First-principles data

crystal & space group & method & result \\
\hline
Ca2LaSiN & P4/mmm & r²SCAN & average Bader volume of Ca 14.4 Å³; average Bader volume of La 23.4 Å³; average Bader volume of Si 45.6 Å³; average Bader volume of N 17.3 Å³ \\
orthorhombic La$_2$CrB$_{10}$ & Pbam, #55 & r²SCAN & average Bader volume of La 19.1 Å³; average Bader volume of Cr 10.8 Å³; average Bader volume of B 9.2 Å³ \\
cubic SrCu$_4$Bi & F$\bar{4}$3m, #216 & r²SCAN & average Bader volume of Sr 16.5 Å³; average Bader volume of Cu 15.7 Å³; average Bader volume of Bi 27.2 Å³ \\
monoclinic KPb$_2$P$_5$O$_{15}$ & Pc, #7 & r²SCAN & average Bader volume of K 20.2 Å³; average Bader volume of Pb 22.1 Å³; average Bader volume of P 2.9 Å³; average Bader volume of O 16.2 Å³ \\
tetragonal AgInSnSe$_4$ & I$\bar{4}$, #82 & r2SCAN+rVV10 & average Bader volume of Ag 23.4 Å³; average Bader volume of In 21.0 Å³; average Bader volume of Sn 21.3 Å³; average Bader volume of Se 32.2 Å³ \\
tetragonal Nd$_2$Hf$_2$O$_5$S$_2$ & I4/mmm, #139 & r²SCAN & average Bader volume of Nd 16.7 Å³; average Bader volume of Hf 10.9 Å³; average Bader volume of O 16.1 Å³; average Bader volume of S 25.2 Å³ \\
orthorhombic Ag$_3$OF$_2$ & Pnma, #62 & r²SCAN & average Bader volume of Ag 16.1 Å³; average Bader volume of O 11.0 Å³; average Bader volume of F 11.5 Å³ \\
La5CS4 & I4/m & r²SCAN & average Bader volume of La 22.4 Å³; average Bader volume of C 22.9 Å³; average Bader volume of S 28.3 Å³ \\
tetragonal Ce$_2$Pd$_2$In & P4/mbm, #127 & r²SCAN & average Bader volume of Ce 21.1 Å³; average Bader volume of Pd 23.9 Å³; average Bader volume of In 27.8 Å³ \\
orthorhombic K$_2$NaCaBr$_5$ & Cmc2$_1$, #36 & r2SCAN+rVV10 & average Bader volume of K 22.1 Å³; average Bader volume of Na 9.9 Å³; average Bader volume of Ca 13.9 Å³; average Bader volume of Br 43.4 Å³ \\
triclinic CaMn$_2$(P$_2$O$_7$)$_2$ & P1, #1 & r2SCAN+U & average Bader volume of Ca 12.4 Å³; average Bader volume of Mn 8.4 Å³; average Bader volume of P 2.8 Å³; average Bader volume of O 15.1 Å³ \\
monoclinic Fe$_3$Ni$_6$Ir & P2$_1$/m, #11 & r²SCAN & average Bader volume of Fe 10.5 Å³; average Bader volume of Ni 11.1 Å³; average Bader volume of Ir 15.8 Å³ \\